Simulation summary

## vacancy-ordered double perovskite Cs₂PtBr₆
the Wannier-Mott model (on r²SCAN's masses and permittivity) results
Wannier-Mott exciton binding energy: 0.420 eV
exciton Bohr radius (Wannier-Mott model): 4.5 Å

## KSiBO4 (P31c)
the Wannier-Mott model (on r²SCAN's masses and permittivity) results
Wannier-Mott exciton binding energy: 0.819 eV
exciton Bohr radius (Wannier-Mott model): 3.4 Å